crystal  space group  system  functional  remark  magnetic moment [μB per atom]
Gd3NbO7  C2221  +4.5% shear strain between [010] and [100]  r2SCAN meta-GGA  -  1.91
Mn2PbAl  P4/mmm  -  DFT (PBEsol)  doubtful: the cells may differ in a second way, such as a distortion that only some of them made, so their differences needn't come from the stated change  1.47
ReSnS₄  P2/m  using the SnReSe₄ cell parameters  r2SCAN+rVV10  -  0.45
MnFe3PtCo  Pmm2  -  HSE06 hybrid DFT  -  2.50
Nb₂FeSe₆  C2/m  -  HISS  -  0.37
VNaCs₂I₆  P-3m1  [1-100], [0001] shear strain component = +1.5%  HSE06 hybrid DFT  -  0.20
WNb₂VSe₈  Pmm2  -  BEEF-vdW  doubtful  0.16
FeMn  Cmmm  +2.4% equibiaxial strain in (010)  r2SCAN meta-GGA  doubtful: it relaxed to a cell whose proportions differ from the given one's by over 8%  3.24
Ni₂MgO₃  Cmmm  -  DFT (PBEsol)  -  0.13
SnFe₄C₂Se  P-6m2  -  r2SCAN meta-GGA  -  0.77
Co₅IrSc₆  Cmmm  +1.5% uniaxial strain parallel to [001]  HSE06 hybrid DFT  -  0.09
MnRbSe₂  C2/c  -  r2SCAN meta-GGA  -  0.00